Calculated properties

As2 Ba1 Cu6 (P4/mmm) | SevenNet-0 (machine-learned potential) | energy of formation -0.29 eV per atom
Ge1 Hf2 O8 Ti1 (Cmmm) | MACE-MPA-0 (machine-learned potential) | energy of formation -3.04 eV per atom
Ge2 Hf2 Ni1 Pt1 (R3m) | r²SCAN | energy of formation -0.93 eV per atom
Al3 As3 B4 Sb4 (Imm2) | PET-OMat-S (machine-learned potential) | energy of formation 0.23 eV per atom